Simulation summary

According to r²SCAN+rVV10, monoclinic HfO2, space group P21/c, doped with indium (6.25% of cation sites) and containing 1.56% compensating oxygen vacancies (epitaxially strained to the (001) plane of the polar phase at -2% biaxial strain, in its own lowest-energy orientation, single Hf30In2O63 SQS) has a mean O charge state from Bader partitioning, positive for electron loss of -1.35 e.